We ran HSEsol on a Co_{Ir} center in IrO₂ in P4₂/mnm (25% Co) and found that its density of electronic states g(E) within roughly 0.4 eV on either side of the Fermi level is 0.309 states/eV per atom.